Simulation summary

MS-PBEl run on Zr2PdSb3 in #115 finished: average volume per atom = 22.2 Å3/atom
DFT (r2SCAN) run on CdTlAsSe in #160 finished: computed band-gap energy = 0.00 eV
DFT (r2SCAN) run on Ag3TiF7 in R3m, -2% uniaxial strain along [11-20] finished: unit cell dimension c = 9.783 angstrom, mass density = 5.790 g/cm³, average nearest-neighbour interatomic distance = 2.064 angstrom, shortest F–neighbor distance in the first coordination shell = 1.917 angstrom, longest F–neighbour distance in the first coordination sphere = 1.979 angstrom, mean strain normal to the load axis = 0.773 %
DFT (r2SCAN) run on LaRhSi in #129, keeping the CaRhSi lattice finished: lowest optical-branch frequency at the BZ center (negative for an imaginary mode) = 94.09 cm⁻¹
SOGGA11 run on V6SnSb in Pm-3 finished: E_f = -0.23 eV/atom
DFT (r2SCAN) run on PbSiGe6 in I-4, +3% biaxial strain in the (001) plane, other dimensions held finished: N(E) within ~0.2 eV of E_F = 0.024 states/eV per atom, energy difference ΔE with respect to the unstrained lattice = 19.19 meV per atom, mean in-plane stress σ_∥ (positive = tensile) = 3.907 GPa
rVV10 run on KH4WNS4 in #82 finished: lowest optical-branch frequency at the BZ center (negative for an imaginary mode) = 42.63 cm⁻¹
r²SCANh run on InB4NAs4 in #160 finished: computed band-gap energy = 0.97 eV